DFT results

SiN(CH3)2* → N(CH3)2* + Si* on Mo(111); harmonic transition-state theory on rev-vdW-DF2 (remark: this method missed its lab check on barriers); 200 °C forward rate constant, log10(k/s⁻¹) 9.9; 300 °C forward rate constant, log10(k/s⁻¹) 10.6; 400 °C forward rate constant, log10(k/s⁻¹) 11.0; log10(k_rev/s⁻¹) at 300 °C, per site at unit coverages 6.5
the gas-phase dissociative electron attachment e⁻ + MoI → Mo + I⁻; ωB97M-V//ωB97X-D3(BJ) (remark: not checked against measurements); thermochemical threshold at 0 K -0.35 eV
gas-phase dissociative electron attachment e⁻ + MoCp(allyl)(CO)2 → MoCp(allyl)(CO)⁻ + CO; r2SCAN-D4//ωB97X-D3(BJ) (remark: not checked against measurements); thermochemical threshold at 0 K 0.93 eV
one rhenium atom on free-standing graphene with a single carbon vacancy whose 3 rim atoms are replaced by nitrogen, at the transition state for crossing the sheet; r2SCAN+rVV10; ΔE_def(sheet) 4.17 eV
gaseous H2, name: hydrogen; r2SCAN-D4//ωB97X-D3(BJ) (remark: this method's mean absolute error is over its lab check's limit); vertical ionization energy 16.32 eV
tetragonal (P42/nmc) HfO2 co-doped with 3.12 at.% Sc and 3.12 at.% Nb (cation basis), no applied stress, one SQS realization with cell contents Hf30ScNbO64; r2SCAN+rVV10; average volume per cation 32.93 Å3
a free-standing (001) film of 6 cation layers cut from polar orthorhombic (Pca21) HfO2, polar axis c, in-plane lattice relaxed, with areas as cut, bare, faces named by its polarization as cut; PBEsol on r2SCAN+rVV10 geometries (remark: not checked against measurements; the film left that phase as it relaxed, and what it became depends on the search); surface excess energy per unit area relative to the parent crystal, averaged over both sides 1.298 J m-2; total energy relative to the bulk m-phase (P21/c) 413.8 meV per cation; E_vac(P+ face) − E_vac(P− face) 0.00 eV
gaseous ZrCl2, name: zirconium dichloride; ωB97M-V//ωB97X-D3(BJ) (remark: not a one-electron transition, so may not be a spectrum's first strong band); energy change of the cation on relaxation from the neutral geometry -0.24 eV
adsorbed CO on the (111) surface of nickel, surface cell area 0.85 nm²; optB88-vdW//rev-vdW-DF2 (remark: not checked against measurements); mean adsorption energy per adsorbate at 1.2 per nm² (negative values mean binding) -1.93 eV; mean adsorption energy per adsorbate at 4.7 per nm² (negative values mean binding) -1.92 eV; mean adsorption energy per adsorbate at 7.1 per nm² (negative values mean binding) -1.92 eV; mean adsorption energy per adsorbate at 9.4 per nm² (negative values mean binding) -1.91 eV; mean adsorption energy per adsorbate at 11.8 per nm² (negative values mean binding) -1.71 eV; mean adsorption energy per adsorbate at 14.2 per nm² (negative values mean binding) -1.50 eV
O2 on hydroxylated α-Al2O3(0001) with 15.3 bridging OH per nm², adsorbed without dissociation, 0.73/nm²; r2SCAN+rVV10; adsorbate net charge from Bader analysis -0.01 e; adsorption-induced change in vacuum level, ΔE_vac 0.01 eV; unsigned net spin moment of the adsorbate by Hirshfeld population analysis 1.98 μB
loss of OH from ZnH(OH) to give ZnH in the gas phase; r2SCAN-D4//ωB97X-D3(BJ) (remark: not checked against measurements); ΔE_diss(0 K) 4.24 eV
gaseous RuHF3⁻, quartet, anion of: trifluorohydridoruthenium; ωB97X-D3(BJ); maximum F–Ru–H valence angle 158 degrees
OH-terminated a-MoO3 (4.1 OH/nm²) as a model for molybdenum native oxide, reaction SiMe2(NMe2)2 → SiMe2(NMe2)* + NMe2* (SiMe2(NMe2)2 = bis(dimethylamino)dimethylsilane), 1.46 nm² supercell; HSE06-D3(BJ)//r2SCAN+rVV10 (remark: r2SCAN+rVV10 missed its lab check on barriers; a structure isn't fully relaxed; one patch of a glass that a learned potential made); transition-state energy relative to the separated reactants 0.31 eV
tetragonal La3Ga4Cl (I4/mcm, No. 140), crystal structure from r2SCAN; LAK + Boltzmann transport with a constant mean free path (remark: the same calculation in r2SCAN missed its lab check; the mean Hall coefficient's sign depends on the scattering that is assumed); weak-field ordinary Hall coefficient at 295 K with the magnetic field along the a axis -7.90 ×10⁻¹⁰ m³/C; RH (ordinary, B → 0, B ∥ c, T = 295 K, negative if electron-like) 5.81 ×10⁻¹⁰ m³/C; ordinary ⟨RH⟩ (295 K, B → 0, orientation average) -3.33 ×10⁻¹⁰ m³/C
cleavage of the In–P bond by HBr in water for the InCl2(H2O)-PH2 cluster model of InP, via initial addition of the incoming ligand to the metal, 1 M etchant as a preformed complex, 3 added explicit waters; ωB97M-V/SMD//B3LYP-D4 (remark: this method missed its lab check; includes the metal's uptake of water; the metal may hold too few waters); product-complex free energy at 25 °C, referenced to the free reactants -34.3 kJ mol⁻¹
a-SiO2 with a surface OH coverage of 4.1 per nm², reaction O-[C4H12NSi]* + MoO2Cl2 → O-MoOCl2(O[C4H12NSi])* at a full inhibitor layer of bis(dimethylamino)dimethylsilane (bound by SiMe2(NMe2)2 + H* → SiC4H12N* + C2H7N; 2.1 per nm²), surface cell area 1.45 nm², p = 10 Pa; transition-state theory on rev-vdW-DF2//r2SCAN+rVV10 (remark: not checked against measurements; one patch of a glass that a learned potential made; the product can fall back, so it assumes a further step that takes 1 s; the slab has a lower form; with estimated vibrations); log10 of the site-normalised net rate (s⁻¹) at 250 °C, parallel reactions not considered -13.2; log10 of the site-normalised net rate (s⁻¹) at 400 °C, parallel reactions not considered -12.2; log10 of the site-normalised net rate (s⁻¹) at 550 °C, parallel reactions not considered -12.5